First-principles data

amorphous HfO2 layer between (001)-oriented TaN electrodes, Ta atom (bonded to 5 N at 2.16 to 2.30 Å, 1 O at 2.20 Å and 2 Ta at 2.71 to 2.80 Å; in the electrode's outer plane) in a stack by DFT (r2SCAN) (remark: one small model of the interface) → Bader charge on Ta in the ground state 1.86 e
Ta adatom on free-standing 1L 1H-MoS2 with a MoS6 nanopore (one Mo and all six S bonded to it absent), relaxed adsorption geometry by r2SCAN+rVV10 → Bader partial charge of tantalum 1.40 e, Hirshfeld magnetic moment of Ta 0.04 Bohr magnetons, total magnetization 1 Bohr magnetons, shortest tantalum–sulfur distance 2.47 Å, shortest tantalum–molybdenum distance 2.96 Å
bare, distorted (100) surface of cubic TaN, surface Ta atom (bonded to 5 N, and to Xe of the adsorbate; 0.7 Å below the adsorbate-free surface's top heavy atom) beside reacted XeF2 (split into Xe (on Ta) and 2 × F (on Ta)), adsorbate coverage of 0.65 per nm² by r2SCAN on r2SCAN+rVV10 geometries (remark: the thin slab distorts; the surface is metastable, as it has a lower form; other products may be lower) → Bader charge on Ta in the ground state 1.84 e, Bader charge on Ta in the core-hole state, including the charge of the hole 1.34 e